r2SCAN+rVV10//rev-vdW-DF2 predicts that SiBrCl* → SiCl* + Br* on C49 TiSi₂(021) (Si-terminated, a < c < b setting) (remark: not checked against measurements) has a Δ_rE for separately adsorbed species of -0.81 eV. r2SCAN ΔSCF on r2SCAN+rVV10 geometries gives a Si atom (bonded to 4 F, and to Ni of the surface) of intact adsorbed SiF4 on bare (110) face of NiAl (surface coverage 1.08 nm⁻²) (remark: its lab check passed, but had no case like this; partly dissociated, with a bond stretched by over 18%) a Si 2p3/2 binding energy (referenced to the Fermi level, calibrated to one measured line) of 102.09 eV. PBEsol predicts that the (11-20) 180° domain wall in wurtzite GaP ((11-20) armchair IDB, ε_xx = ε_yy = +3% with z ∥ c) (remark: not checked against measurements) has an areal energy barrier for rigid domain-wall motion by one step of 245.3 mJ/m² and a change in polarization across the domain wall of 179.5 μC/cm2. r2SCAN+rVV10 predicts that a free-standing (011) slab of monoclinic (P21/c) ZrO₂ with 8 cation layers (2 O replaced by 2 F apiece on each surface per 38 Å² cell) (remark: not checked against measurements) has a mean bond length in cation plane 1 from each surface, averaged over both sides of 2.066 angstrom, a mean bond length in cation plane 2 from each surface, averaged over both sides of 2.129 angstrom, a mean bond length in cation plane 3 from each surface, averaged over both sides of 2.138 angstrom and a mean bond length in cation plane 4 from each surface, averaged over both sides of 2.139 angstrom. r²SCAN predicts that boron-doped wurtzite Al₀.₆₇Sc₀.₃₃N (8.33% of cation sites) ((0001) film, -2% biaxial strain, Al₂₈Sc₁₆B₄N₄₈ SQS cell, homogeneous polarization switching via the h-BN-like structure) has a P_s = ΔP/2 along the c axis of 112.3 μC/cm2. transition-state theory on r2SCAN+rVV10 gives (tert-butyl)phosphine adsorbed on amorphous Si₂N₂O functionalized with NH₂ at 1.7/nm², OH at 3.4/nm² and NH at 3.4/nm² (at a gas pressure of 10 Pa, in a 1.18 nm² simulation cell) (remark: not checked against measurements; one patch of a glass that a learned potential made; the slab has a lower form) a log10 of the equilibrium site occupancy (fraction of sites) by the intact molecule at 250 °C, neglecting reactions of -7.6. optB88-vdW//rev-vdW-DF2 gives the loss of one H atom from adsorbed C₂H₆ to the Al/Sc-terminated Al₃Sc(111) surface, leaving C₂H₅* and H* (remark: not checked against measurements) a Δ_rE for separately adsorbed species of 0.12 eV. optB88-vdW//rev-vdW-DF2 gives the reaction Si2H6* + Cl* → SiH3SiH2* + HCl* on Mo/Si-terminated tetragonal MoSi2(110) (remark: not checked against measurements; an adsorbate has partly split) a Δ_rE for separately adsorbed species of 0.99 eV. transition-state theory on r2SCAN+rVV10 predicts that HfCl4 adsorbed on bare Cu(100) (1.01 nm² cell, gas at 10 Pa) has a log10 of the equilibrium site occupancy (fraction of sites) by the intact molecule at 250 °C, neglecting reactions of 0.0. PBE0-D3(BJ)/SMD//B3LYP-D4 predicts that aqueous H₂O₂ oxidation of the Ge–H bond in the SiGe model cluster Ge(SiH₃)₂F–H (extra explicit H2O: 3, etchant: 1 mol/L, reaction type: multistep oxidation) (remark: this method missed its lab check; ωB97M-V's barriers for Ge and SiGe are far above those from measured etch rates) has a Gibbs free energy barrier at 25 °C (largest rise from the reactants or any preceding minimum) of 128.9 kJ/mol and a lg(k/s⁻¹) per bond from Eyring theory at 25 °C and c(etchant) = 1 mol/L of -9.8. HSE06 ΔSCF on HSE06+D3(BJ) geometries predicts that a W atom (bonded to 5 Se at 2.49 to 2.54 Å and 1 W at 3.09 Å; 2.5 Å from the defect's centre; 3.1 Å into the monolayer WSe2 from the interface) at a Se vacancy (charge -1; spin moment 1 μB; 1.6 Å into the monolayer WSe2 from the interface) in a stack of amorphous HfO2 on monolayer WSe2 (remark: atoms' shifts narrowly missed their lab check; one small model of the interface; the mean of any spin-split line) has a W 4f BE shift vs. the same atom without the defect of -0.73 eV. PBEsol on HSE06 geometries gives a nearest-neighbor Zn_Ga–Zn_Ga pair in InGaZnO₄ (P2/m, no. 10) (Ga and Zn ordered in rows, charge -1, spin 1/2, about Cs symmetry, nucleus: Ga with 5 O at 1.88 to 2.03 Å, 4.0 Å from the atom with the most spin, mean of 2 alike) a C_Q(⁶⁹Ga) of -3.16 MHz and a net spin within the atom's Voronoi cell of 0.000 electrons. HSE06 gives Cᵢ in α-quartz SiO₂ (P3₂21, no. 154) (charge +1, spin 1/2, about C1 symmetry, nucleus: O with 2 Si at 1.58 to 1.64 Å, 3.87 Å from the atom with the most spin) (remark: a lower, rearranged state exists) a p-orbital spin population in the atom's PAW sphere of 0.021 electrons. ωB97M-V//ωB97X-D3(BJ) predicts that the gas-phase dissociative ionization e⁻ + V(SiH3)Cl3 → V(SiH3)Cl2⁺ (rearranged) + Cl + 2 e⁻ (remark: not checked against measurements; unsure, as CCSD(T) disagrees) has a thermodynamic threshold (T = 0 K) of 10.51 eV. LAK on r2SCAN geometries gives a Ga atom (bonded to 4 O; 2.65 Å from the defect) at interstitial H (charge -1; as a hydroxyl; nearest metals Zn at 2.2 Å, In at 2.5 Å, In at 2.6 Å, Ga at 2.7 Å and Zn at 2.7 Å) in amorphous In-Ga-Zn oxide (In:Ga:Zn = 2:2:1) (remark: such values missed their lab check; a learned potential made the glass; metals trap two of the electrons, and in HSE06 such forms are almost never as stable as charge +1; includes a lasting rearrangement of the glass) a quadrupole interaction constant C_Q of the ⁷¹Ga nucleus of 14.3 MHz. r2SCAN+rVV10//rev-vdW-DF2 predicts that atomic Br on Br-precovered Mo(110) (5.3 Br/nm²) (1.12 nm² surface supercell) (remark: the same calculation in rev-vdW-DF2 missed its lab check on clean surfaces; the layer rearranges into a higher form than its reference, and a lower one may exist) has a surface binding energy of the adsorbate, E_b (negative if bound) of -3.60 eV and a change in adsorption energy relative to the clean surface (positive = weaker binding) of 0.64 eV. HSE06 on r2SCAN geometries predicts that an In atom (bonded to 5 O and 1 H; to 6 O without the defect; 2.08 Å from the defect) at an O vacancy holding one H (charge -1; as H on metal; the missing O was bonded to 3 In and 1 Zn; nearest metals In at 1.7 Å, In at 2.1 Å, In at 2.5 Å, In at 2.7 Å and Zn at 3.7 Å) in amorphous In-Ga-Zn oxide (In:Ga:Zn = 3:1:2) (remark: such values missed their lab check, which had only other elements; a learned potential made the glass; it may ionize in a larger cell; metals trap two of the electrons, and in HSE06 such forms are almost never as stable as charge +1) has an indium-115 quadrupolar coupling C_Q of -183 MHz. r²SCAN gives an O atom (neighbours Zn at 2.10 Å (which has 4 O), In at 2.11 Å (6 O), In at 2.11 Å (5 O); 2.42 Å from the defect) at interstitial H (charge 0; as H on metal; nearest metals Zn at 1.7 Å, Zn at 2.0 Å, In at 2.9 Å, In at 3.0 Å and In at 3.2 Å) in a-In–Ga–Zn–O with cation ratio In:Ga:Zn = 3:1:1 (remark: a learned potential made the glass; the structure isn't a minimum in HSE06; this form is never the stable one in HSE06) a N_s↑ − N_s↓ in the atom's PAW sphere of 0.005 electrons and a p-orbital spin population in the atom's PAW sphere of 0.131 electrons. RPBE + dilute-defect thermodynamics gives Ti5Si3 (P63/mcm) (0.2 at.% excess Si) (remark: the same calculation in r2SCAN missed its lab check on diffusion in compounds) a Q_eff for basal-plane diffusion via Ti vacancies at 300 °C, E_f + E_m of 4.52 eV and a Q_eff for basal-plane diffusion via divacancies at 300 °C, E_f + E_m of 6.37 eV. scalar-relativistic r2SCAN predicts that an isolated neutral Ar–K atom pair (lowest-energy state found, with respect to the isolated atoms) (remark: not checked against measurements) has a pair interaction energy at an interatomic distance of 1 Å of 95.33 eV, a pair interaction energy at an interatomic distance of 1.1 Å of 67.00 eV, a pair interaction energy at an interatomic distance of 1.2 Å of 49.29 eV, a pair interaction energy at an interatomic distance of 1.3 Å of 36.94 eV, a pair interaction energy at an interatomic distance of 1.4 Å of 27.22 eV and a pair interaction energy at an interatomic distance of 1.5 Å of 20.02 eV. ωB97M-V//ωB97X-D3(BJ) gives gaseous SbOF2 (name: difluorooxoantimony) (remark: a ground state's spin is unsure) a ΔE_relax (cation, neutral geometry → cation geometry) of -0.48 eV. B3LYP-D4/C-PCM with no outer waters predicts that aqueous [Ni(NH3)5(H2O)]²⁺ (octahedral, triplet) has a r(O–H) for the most positive H of 0.970 angstrom, a zero-point energy of 562.9 kJ/mol and a CN_Ni of 6. r2SCAN+rVV10 gives vanadium on Mo's site in free-standing monolayer 2H-MoSe2 (remark: not checked against measurements) a neutral formation energy with elemental references body-centred cubic vanadium and molybdenum of 0.16 eV. r2SCAN+rVV10//rev-vdW-DF2 predicts that *BF₃ → *BF₂ + *F over Rh(111) (remark: not checked against measurements; the slab's lower magnetic state isn't used) has a Δ_rE for separately adsorbed species of 0.79 eV. r²SCAN gives Hᵢ in alpha-GaN (charge +1, atom: Ga with 4 N at 1.88 to 2.43 Å and 1 H at 1.91 Å, 1.9 Å from the defect) a ground-state Bader charge of Ga of 1.55 e and a change in Ga Bader charge relative to the perfect crystal of -0.06 e. PBEsol predicts that the band of the C-C stretch of CH bonded to two C and Ru (mixed with the bend of CH bonded to two C and Ru; the highest in wavenumber of 4 such; 2 modes per cell) at the reacting site after the step aniline → NHPh* + H* (aniline dissociates at a bond to H) on Ru(0001) (clean) (1.0 nm² supercell) (remark: such values missed their lab check in r2SCAN+rVV10; the product may have lower forms) has an intensity-weighted ⟨ν̃_harm⟩ of 1420 cm^-1. PBEsol on r2SCAN geometries gives dissolved Co in WC (P-6m2) (rich limits set by the pure elements or spontaneous vacancies, ignoring other compounds) (remark: not checked against measurements) an activation energy for interstitial diffusion at equilibrium under W-rich conditions, referenced to the most stable site of 5.84 eV and an activation energy for interstitial diffusion at equilibrium under C-rich conditions, referenced to the most stable site of 6.33 eV. RPBE predicts that the Σ51 (117)[1-10] symmetric tilt grain boundary in bcc W (remark: not checked against measurements) has an ideal work of separation of 4.94 J/m². rev-vdW-DF2//r2SCAN+rVV10 predicts that hydroxylated bixbyite In2O3(111), with 3.4 bridging OH per nm², after adsorbing 1.1 HF per nm² (1.78 nm² cell) (remark: a rebuilt layer, which a real surface needn't reach) has an E_vac(modified) − E_vac(unmodified), each relative to the potential deep in the slab of 0.60 eV. r2SCAN+rVV10 predicts that a (110) superlattice of rutile TiO2 and HfO2 (2 and 1 cation planes in turn, stress-free, space group P-1) (remark: not checked against measurements; the rutile cell can't hold a distortion that may lower it) has an average bond length at the Ti sites of 1.951 angstrom, a length of the shortest bond to any titanium atom of 1.826 angstrom, an effective co-ordination number of titanium of 5.3, a largest titanium shift from the ideal position of 0.23 angstrom, an average bond length at the Hf sites of 2.047 angstrom and a length of the shortest bond to any hafnium atom of 2.024 angstrom. ωB97X-D3(BJ) gives gaseous SnH(NH2)⁺ (doublet, cation of: amidohydridotin) a ZPVE of 0.825 eV, a lowest harmonic vibrational frequency of 264 cm^-1 and a highest harmonic vibrational frequency of 3676 cm^-1. HSE06 gives an O vacancy with 2 of its neighboring O swapped for 2 N, near the a-Al₂O₃/a-InGa₃Zn₂O₈ interface (0.3 Å deep in a-InGa₃Zn₂O₈, measured from interface 1) (remark: one site in one model; this method missed its lab check) an isotropic hyperfine coupling constant A_iso of the 14N nucleus with the most spin density, charge state +3 of 18.1 MHz.